First-principles data

With DFT (PBEsol), we obtain for O at the Σ7 symmetric tilt grain boundary of bcc Mo with boundary plane (321) and tilt axis [-111] (1 solute atom per 0.93 nm²) (remark: only its sign in r2SCAN was checked against measurements) a Rice-Wang change in the work of separation per solute atom (negative if embrittling) (solute at its most stable site on either fracture surface) of -1.69 eV.

Calculations on Pd-doped Σ3 (112)[1-10] symmetric tilt grain boundary of fcc Cu (1 solute atom per 0.63 nm²) with RPBE (remark: only its sign in r2SCAN was checked against measurements) yield a Rice-Wang change in the work of separation per solute atom (negative if embrittling) (solute at its most stable site on either fracture surface) of 0.01 eV.

With RPBE, we obtain for N_i at the (113) twin in C54 TiSi<sub>2</sub> (A = 0.72 nm² per solute, unit cell set with c > b > a) (remark: not checked against measurements; the fracture surfaces are metastable) a Rice-Wang change in the work of separation per solute atom (negative if embrittling) (solute at its most stable site on either fracture surface) of -0.61 eV.

Calculations on S substituting for Si at the coincidence interface of C54 TiSi2(001) with Ta-terminated WC-type TaN(0001) (one solute atom per 1.38 nm², matched at 7:19 surface cells, rotated by 4.2°, TaN strained by -1.2% and -1.8%, with a the shortest axis and c the longest) with DFT (r2SCAN) (remark: this method missed its lab check; an idealized interface, with no sites tried inside the TaN; the host has moments that may be an artifact; the conductor would break within itself first) yield a Rice-Wang change in the work of separation per solute atom (negative if embrittling) (solute on the TiSi2 fracture surface) of -0.45 eV and a change in the work of separation per area (solute on the TiSi2 fracture surface) of -0.05 J/m².

With RPBE, we obtain for S substituting for Ni at the metastable form of the coincidence interface of Si-terminated NiSi2(111) with N-terminated TiN(111) (areal solute density 1/0.88 nm⁻², commensurate 7:12 surface cells, θ = 10.9°, ε(TiN) = -2.8%, -2.8%) (remark: the same calculation in r2SCAN missed its lab check; an idealized interface, with no sites tried inside the TiN; the clean interface may be only metastable; the fracture surfaces are metastable; the conductor would break within itself first) a Rice-Wang change in the work of separation per solute atom (negative if embrittling) (solute on the NiSi2 fracture surface) of -1.90 eV.

Calculations on P impurity at the Σ9 (114)[1-10] symmetric tilt grain boundary in face-centered cubic Ir (1 solute atom per 1.25 nm²) with DFT (PBEsol) (remark: only its sign in r2SCAN was checked against measurements; the parted cell's thin grains changed as it relaxed) yield a Rice-Wang change in the work of separation per solute atom (negative if embrittling) (solute left where the cleavage finds it) of -0.82 eV.

Calculations on S substituting for Si at the coincidence interface of Si-terminated CoSi2(111) with bcc Ta(110) (area per solute 1.22 nm², surface cell ratio 5:8, relative rotation 24.7°, residual Ta strain 0.5% / -1.5%) with RPBE (remark: the same calculation in r2SCAN missed its lab check; an idealized interface, with no sites tried inside the Ta; the conductor would break within itself first) yield a Rice-Wang change in the work of separation per solute atom (negative if embrittling) (solute on the Ta fracture surface) of -2.32 eV.

With RPBE, we obtain for tin at the (11-21)[1-100] symmetric tilt grain boundary in hcp ruthenium (1 solute atom per 0.84 nm²) (remark: only its sign in r2SCAN was checked against measurements) a Rice-Wang change in the work of separation per solute atom (negative if embrittling) (solute at its most stable site on either fracture surface) of -2.47 eV.

With DFT (r2SCAN), we obtain for As-for-Si substitution at the CSL interface of tetragonal WSi<sub>2</sub>(110) and TiN(111) (Ti-terminated) (areal solute density 1/0.71 nm⁻², commensurate 4:9 surface cells, θ = 0.2°, ε(TiN) = 1.2%, 0.4%) (remark: this method missed its lab check; an idealized interface, with no sites tried inside the TiN; the conductor would break within itself first) a Rice-Wang change in the work of separation per solute atom (negative if embrittling) (solute on the TiN fracture surface) of -1.64 eV and a change in the work of separation per area (solute on the TiN fracture surface) of -0.37 J/m².

With RPBE, we obtain for Zn-for-Al substitution at the Σ5 (310)[001] symmetric tilt grain boundary in RuAl of CsCl type (1 solute atom per 0.84 nm²) (remark: not checked against measurements) a Rice-Wang change in the work of separation per solute atom (negative if embrittling) (solute left where the cleavage finds it) of -0.19 eV.

With DFT (r2SCAN), we obtain for O-segregated Cu(111)/3C-SiC(-1-1-1) coincidence interface, C-terminated (areal solute density 1/0.72 nm⁻², commensurate 13:9 surface cells, θ = 13.9°, ε(SiC) = -1.4%, -1.4%) (remark: this method missed its lab check; an idealized interface, with no sites tried inside the SiC; includes a transfer of charge that parted faces wouldn't have) a Rice-Wang change in the work of separation per solute atom (negative if embrittling) (solute on the SiC fracture surface) of -0.20 eV and a change in the work of separation per area (solute on the SiC fracture surface) of -0.04 J/m².

Calculations on interstitial C at the Σ5 (310)[001] symmetric tilt grain boundary in fluorite NiSi2 (one solute atom per 0.92 nm²) with RPBE (remark: not checked against measurements; the fracture surfaces are metastable; the cut leaves faces that lie above the crystal's plain ones) yield a Rice-Wang change in the work of separation per solute atom (negative if embrittling) (solute left where the cleavage finds it) of 0.20 eV.

Calculations on Co at the Cu(111)/β-Si<sub>3</sub>N<sub>4</sub>(0001) coincidence interface (areal solute density 1/0.50 nm⁻², commensurate 9:1 surface cells, θ = 0°, ε(Si<sub>3</sub>N<sub>4</sub>) = -0.3%, -0.3%) with DFT (r2SCAN) (remark: this method missed its lab check; an idealized interface, with no sites tried inside the Si3N4; the conductor would break within itself first; the fracture surfaces are metastable) yield a Rice-Wang change in the work of separation per solute atom (negative if embrittling) (solute on the Cu fracture surface) of 0.28 eV and a change in the work of separation per area (solute on the Cu fracture surface) of 0.09 J/m².

With DFT (PBEsol), we obtain for N at the Σ5 (001) twist grain boundary in fcc Rh (one solute atom per 0.72 nm²) (remark: only its sign in r2SCAN was checked against measurements) a Rice-Wang change in the work of separation per solute atom (negative if embrittling) (solute at its most stable site on either fracture surface) of -1.55 eV.

With DFT (PBEsol), we obtain for S substituting for Ti at the metastable form of the coincidence interface of C54 TiSi2(001) with N-terminated TiN(111) (solute coverage of one atom per 1.38 nm², surface unit cells matched 7:19, relative rotation 4.2°, -3.1% and -3.6% strain on TiN, a < b < c setting) (remark: the same calculation in r2SCAN missed its lab check; an idealized interface, with no sites tried inside the TiN; the clean interface may be only metastable; the fracture surfaces are metastable; the conductor would break within itself first) a Rice-Wang change in the work of separation per solute atom (negative if embrittling) (solute on the TiSi2 fracture surface) of -5.24 eV.

Calculations on interfacial Cl at coincident Mo(110)/TiN(001) (areal solute density 1/0.84 nm⁻², commensurate 12:10 surface cells, θ = 26.2°, ε(TiN) = -1.9%, -4.1%) with DFT (r2SCAN) (remark: this method missed its lab check; an idealized interface, with no sites tried inside the TiN; the fracture surfaces are metastable) yield a Rice-Wang change in the work of separation per solute atom (negative if embrittling) (solute on the TiN fracture surface) of -3.08 eV and a change in the work of separation per area (solute on the TiN fracture surface) of -0.59 J/m².

With DFT (PBEsol), we obtain for titanium at the coincidence-lattice interface of copper (111) with the nitrogen-terminated (111) face of TiN (areal solute density 1/0.66 nm⁻², commensurate 4:3 surface cells, θ = 30°, ε(TiN) = -2.4%, -2.4%) (remark: the same calculation in r2SCAN missed its lab check; an idealized interface, with no sites tried inside the TiN; the two sides sheared, so it depends on the coverage) a Rice-Wang change in the work of separation per solute atom (negative if embrittling) (solute on the Cu fracture surface) of 2.73 eV.

With RPBE, we obtain for Ti at the Cu/TaN coincidence phase boundary, (111) plane of Cu against the Ta-terminated (0001) plane of WC-type TaN (areal solute density 1/0.66 nm⁻², commensurate 4:3 surface cells, θ = 30°, ε(TaN) = -0.6%, -0.6%) (remark: the same calculation in r2SCAN missed its lab check; an idealized interface, with no sites tried inside the TaN; the conductor would break within itself first) a Rice-Wang change in the work of separation per solute atom (negative if embrittling) (solute on the TaN fracture surface) of 0.22 eV.

Calculations on Cl substituting for Sc at the Σ5 (210)[001] symmetric tilt grain boundary in L1_2-Al<sub>3</sub>Sc (1 solute atom per 1.12 nm²) with DFT (r2SCAN) (remark: not checked against measurements) yield a Rice-Wang change in the work of separation per solute atom (negative if embrittling) (solute left where the cleavage finds it) of -2.51 eV, a change in the work of separation per area (solute left where the cleavage finds it) of -0.36 J/m² and a free-surface segregation energy from a substitutional site in bulk Al3Sc (negative if bound) (solute left where the cleavage finds it) of -3.83 eV.

With DFT (PBEsol), we obtain for F interstitial at the Σ5 (310)[001] symmetric tilt grain boundary in CsCl-type NiAl (1 solute atom per 0.78 nm²) (remark: not checked against measurements) a Rice-Wang change in the work of separation per solute atom (negative if embrittling) (solute at its most stable site on either fracture surface) of -2.54 eV.

Calculations on Si at the Σ11 (113)[1-10] symmetric tilt grain boundary in fcc Al (one solute atom per 0.93 nm²) with DFT (PBEsol) (remark: only its sign in r2SCAN was checked against measurements) yield a Rice-Wang change in the work of separation per solute atom (negative if embrittling) (solute left where the cleavage finds it) of -0.15 eV.

Calculations on C interstitial solute at the Sigma 3 (111) symmetric tilt grain boundary with [1-10] tilt axis in CsCl-type RhAl (1 solute atom per 0.61 nm²) with DFT (PBEsol) (remark: not checked against measurements; the fracture surfaces are metastable) yield a Rice-Wang change in the work of separation per solute atom (negative if embrittling) (solute at its most stable site on either fracture surface) of -1.14 eV.

Calculations on Ru on the Co site at the Σ11 (113)[1-10] symmetric tilt grain boundary in fluorite CoSi<sub>2</sub> (1 solute atom per 0.94 nm²) with RPBE (remark: not checked against measurements; the fracture surfaces are metastable) yield a Rice-Wang change in the work of separation per solute atom (negative if embrittling) (solute at its most stable site on either fracture surface) of 0.32 eV.

With rev-vdW-DF2, we obtain for Cl substituting for Si at the coincidence interface of C54 TiSi2(001) with two sheets of graphene (one solute atom per 0.59 nm², matched at 1:4 surface cells, rotated by 0.1°, graphene strained by -2.8% and -3.4%, with a the shortest axis and c the longest) (remark: the same calculation in r2SCAN missed its lab check; an idealized interface, with no sites tried inside the graphene) a Rice-Wang change in the work of separation per solute atom (negative if embrittling) (solute on the TiSi2 fracture surface) of -0.91 eV.